{"formula": "6-coordinate surface site on α-AlF3(01-12)", "case": "reaction Al(N2H4)2* + 3 F* → Al vacancy + AlF3(N2H4)2(g) at a top Al atom (originally bonded to 6 F), surface unit cell of 1.92 nm²", "xc": "RPBE//r2SCAN+rVV10", "remark": "not checked against measurements; a state may be metastable", "E_des of the etch product [eV]": 2.37}
{"formula": "ZnF2(110)", "case": "reaction Zn(CH3COO)2* → Zn vacancy + Zn(CH3COO)2(g) at a top Zn atom (originally bonded to 5 F), 1.65 nm² cell", "xc": "r2SCAN+rVV10", "remark": "not checked against measurements; a state may be metastable", "E_des of the etch product [eV]": 4.50}
{"formula": "fluorinated monoclinic HfO2(-111), with 18.3 F per nm²", "case": "reaction Hf(CF3COO)2* + 2 F* → Hf vacancy + HfF2(CF3COO)2(g) at a top Hf atom (originally bonded to 6 F; already out on the surface, 6.3 Å from its lattice site), in a rebuilt form of the surface, 1.31 nm² cell", "xc": "HSE06-D3(BJ)//r2SCAN+rVV10", "remark": "not checked against measurements; the surface has many rebuilt forms, and lower ones may exist; the surface is metastable, as it has a lower form", "E_des of the etch product [eV]": 3.66}
{"formula": "amorphous-state ZrF4", "case": "reaction ZrH2* + 2 F* → Zr vacancy + ZrH2F2(g) at a top Zr atom (originally bonded to 6 F), surface unit cell of 1.39 nm²", "xc": "RPBE//r2SCAN+rVV10", "remark": "not checked against measurements; one site of one small amorphous model", "E_des of the etch product [eV]": 1.65}
{"formula": "β-ZrF4(100) carrying one extra ZrF4 formula unit", "case": "reaction ZrBr4* → ZrBr4(g) at the added Zr atom (originally bonded to 6 F), surface unit cell of 1.54 nm²", "xc": "HSE06-D3(BJ)//r2SCAN+rVV10", "remark": "not checked against measurements; a state may be metastable", "E_des of the etch product [eV]": 1.34}
{"formula": "fivefold site on the (01-12) surface of GaF3", "case": "reaction Ga(CF3COO)* + 2 F* → Ga vacancy + GaF2(CF3COO)(g) at a top Ga atom (originally bonded to 5 F), surface unit cell of 2.01 nm²", "xc": "r2SCAN+rVV10", "remark": "not checked against measurements", "E_des of the etch product [eV]": 5.48}
{"formula": "CoF2(110)", "case": "reaction Co(acac)2* → Co vacancy + Co(acac)2(g) at a top Co atom (originally bonded to 5 F), surface unit cell of 1.25 nm²", "xc": "r2SCAN+rVV10", "remark": "not checked against measurements; another spin state is close in energy; crowded by its periodic images", "E_des of the etch product [eV]": 3.22}
{"formula": "YF3(010)", "case": "reaction YBr2* + F* → Y vacancy + YFBr2(g) at a top Y atom (originally bonded to 8 F), 1.66 nm² cell", "xc": "RPBE//r2SCAN+rVV10", "remark": "not checked against measurements", "E_des of the etch product [eV]": 2.89}
{"formula": "clean NiO(100) surface", "case": "reaction NiCl2(NH3)* + 2 H* (on O) → Ni vacancy holding 2 H + NiCl2(NH3)(g) at a top Ni atom (originally bonded to 5 O), surface unit cell of 1.38 nm²", "xc": "RPBE//r2SCAN+rVV10", "remark": "not checked against measurements", "E_des of the etch product [eV]": 0.89}